Sr2PdH6 in Fm-3m
functional: r2SCAN
ΔHf: -0.47 eV per atom

VP4 in C2/c
functional: r2SCAN
ΔHf: -0.45 eV per atom

CuS in P-6m2
functional: r2SCAN
ΔHf: -0.28 eV per atom
experiment: CuS (covellite, P63/mmc): formation enthalpy -53.1 kJ/mol (298.15 K)

TiOsB in P-62m
functional: r2SCAN
ΔHf: -0.79 eV per atom

NaLaGeSe4 in Ama2
functional: r2SCAN+rVV10
ΔHf: -1.31 eV per atom

MgIrIn2 in Fm-3m
functional: r2SCAN
ΔHf: -0.15 eV per atom

BaInPbH in P3m1
functional: HSE06
ΔHf: -0.48 eV per atom

TaO2(ClO2) in P2_1
functional: PBEsol
ΔHf: -1.54 eV per atom

Ba3N in P6_3/mcm
functional: r2SCAN+rVV10
ΔHf: -0.48 eV per atom

half-Heusler LiAlSn
functional: r2SCAN
ΔHf: -0.23 eV per atom

MgIn2Se4 in R-3m
functional: HSE06+D3
ΔHf: -0.88 eV per atom

LaI in R-3m
functional: r2SCAN+rVV10
ΔHf: -1.21 eV per atom